Task: estimate the optB88-vdW//rev-vdW-DF2 result for the surface reaction CH3CCN(CH3)CH3_ads → N(CH3)2_ads + CH3CC_ads at the Al/Ni-terminated (110) surface of NiAl (remark: not checked against measurements).
Answer: reaction energy relative to isolated adsorbed species, without coadsorbate interactions -0.03 eV

Task: estimate the optB88-vdW//rev-vdW-DF2 result for CH3CC* → CH2CC* + H* on the Al-terminated RuAl(100) surface (remark: not checked against measurements).
Answer: reaction energy relative to isolated adsorbed species, without coadsorbate interactions 0.14 eV

Task: estimate the RPBE//rev-vdW-DF2 result for the elementary step CH3C(C)OH* + O* → CH3C(C)O* + OH* on Ru(0001) (remark: not checked against measurements).
Answer: reaction energy relative to isolated adsorbed species, without coadsorbate interactions 0.68 eV

Task: estimate the ωB97M-V//r2SCAN+rVV10 result for the reaction O-H* + HfCp(NMe2)3 → O-Hf(C5H5)(NMe2)2* + HNMe2 (HfCp(NMe2)3 = (cyclopentadienyl)tris(dimethylamido)hafnium) at a full inhibitor layer of (dimethylamino)trimethylsilane (bound by SiMe3(NMe2) + H* → SiC3H9* + C2H7N; 2.5 per nm²) on non-crystalline HfO2 with 6.7 surface OH groups per square nanometer (1.19 nm² cell) (remark: not checked against measurements; a surface atom is drawn up, over an unknown barrier; one patch of a glass that a learned potential made).
Answer: ΔEr for forming the adsorbed products from the non-interacting reactants 0.03 eV

Task: estimate the rev-vdW-DF2 result for the bond scission of adsorbed SiH3F that gives SiH3* and F* on molybdenum (321) (remark: not checked against measurements).
Answer: reaction energy relative to isolated adsorbed species, without coadsorbate interactions -0.95 eV

Q: What does optB88-vdW//r2SCAN+rVV10 give for the reaction O-H* + HfCp(NMe2)3 → O-Hf(C5H5)(NMe2)2* + HNMe2 (HfCp(NMe2)3 = (cyclopentadienyl)tris(dimethylamido)hafnium) at a full inhibitor layer of butyl(dimethylamino)dimethylsilane (bound by SiMe2(nBu)(NMe2) + H* → SiC6H15* + C2H7N; 2.1 per nm²) on non-crystalline SiO2 with 4.1 surface OH groups per square nanometer (1.45 nm² cell) (remark: not checked against measurements; one patch of a glass that a learned potential made; the separated products may be too high; the slab has a lower form)?
A: The overall energy change of reaction from isolated reactants to isolated products is -0.86 eV.

Q: What does rev-vdW-DF2//r2SCAN+rVV10 give for the reaction SiMe3(NMe2) → SiMe3* + NMe2* (SiMe3(NMe2) = (dimethylamino)trimethylsilane) on OH-terminated wz-CoO(0001), 5.7 bridge-bonded OH per nm², a model for cobalt's native oxide (1.40 nm² cell) (remark: not checked against measurements; this method nearly closes the oxide's gap)?
A: The ΔEr for forming the adsorbed products from the non-interacting reactants is -0.91 eV.

Task: estimate the RPBE//rev-vdW-DF2 result for the reaction CFC(O)O* → CC(O)O* + F* on Ir(111) (remark: not checked against measurements).
Answer: reaction energy relative to isolated adsorbed species, without coadsorbate interactions -0.08 eV

Task: estimate the r2SCAN+rVV10 result for the reaction O-H* + Hf(NEtMe)4 → O-Hf(NEtMe)3* + HNEtMe (first ligand exchange) on OH/H-terminated Si(100)-(2×1), one of each per dimer, with all OH groups on the same side of the dimer row (1.18 nm² cell) (remark: not checked against measurements).
Answer: reaction energy after desorption of the gaseous product, relative to the separated reactants -1.58 eV, E(separated products, best site found) − E(separated reactants) -1.75 eV, reaction energy excluding product desorption (separated reactants to adsorbed products) -2.32 eV and desorption energy of the volatile product 0.74 eV

Task: estimate the r2SCAN+rVV10 result for the reaction Mo(C6H6)2 → Mo(C6H6)* + C6H6 at a full inhibitor layer of acetylacetone (enol) (bound by Hacac + OH* → C5H7O2* + H2O; 3.6 per nm²), less one molecule per cell, on non-crystalline Al2O3 with 7.2 surface OH groups per square nanometer (1.11 nm² cell) (remark: not checked against measurements; a structure isn't fully relaxed; one patch of a glass that a learned potential made; the slab has a lower form).
Answer: overall energy change of reaction from isolated reactants to isolated products 2.00 eV

Task: estimate the optB88-vdW//rev-vdW-DF2 result for the bond scission of adsorbed CH3CHCH2 that gives CH3CHCH* and H* on rhodium (211) (remark: not checked against measurements).
Answer: reaction energy relative to isolated adsorbed species, without coadsorbate interactions 0.01 eV

Task: estimate the ωB97M-V//r2SCAN+rVV10 result for the reaction Mo(CO)6 → MoC6O6(NH2)* (in which the surface's Si-N bond parts, with what it took from the surface in brackets) at a full inhibitor layer of HCOOH (bound by HCOOH + NH2* → CHO2* + NH3; 4.3 per nm²), less one molecule per cell, on amorphous Si3N4 with 4.3 NH2 and 4.3 NH per nm² (1.16 nm² cell) (remark: not checked against measurements; its edge-sharing tetrahedra may be unusually reactive; one patch of a glass that a learned potential made; the slab has a lower form).
Answer: ΔEr for forming the adsorbed products from the non-interacting reactants -0.61 eV